DFT results

crystal; symmetry; functional; mean density of states in a window of roughly ±0.2 eV centred on EF [states/eV per atom]; average band velocity magnitude at EF [10⁵ m/s]; spin polarization near the Fermi level [%]; max. atomic spin moment ms [μ_B]
CuCo3; P4/mmm; SCAN; 0.643; 4.257; -61.37; 1.819